Calculated properties

Mg₂Sn₅Te₈ (space group P3̄m1) by r2SCAN => net magnetic moment μ 0.00 μ_B/atom